DFT results

Crystal	Symmetry	Case	Theory	Result
A15 IrNb3	-	-	vdW-DF3-opt2	near-Fermi-level density of states (DOS, window half-width ≈ 0.4 eV) 0.795 states/eV per atom
Nb2C	No. 164	Ru-for-Nb substitution, substituted fraction x = 1/18	PBEsol	near-Fermi-level density of states (DOS, window half-width ≈ 0.4 eV) 0.509 states/eV per atom
CuAg2Co2	No. 160	neutral Co-site vacancy (next to 3 Ag, 6 Co and 3 Cu), 35-atom simulation cell	r²SCAN	near-Fermi-level density of states (DOS, window half-width ≈ 0.4 eV) 0.502 states/eV per atom; spin polarization P close to the Fermi level -47.47 %; total magnetic moment per cell 24.43 μ_B; largest on-site spin moment 2.012 μ_B
Zr3Ti3Au2	Pmm2	neutral Au vacancy (site 1 of 2), 32-atom cell	BEEF-vdW	near-Fermi-level density of states (DOS, window half-width ≈ 0.4 eV) 1.233 states/eV per atom